Simulation summary

DFT (PBEsol) gives BiPd in P63/mmc a lattice parameter a of 4.261 angstrom and a lattice constant c of 5.615 angstrom. Measurements on BiPd (P63/mmc) find a = 4.23, c = 5.69 Å (sobolevskite).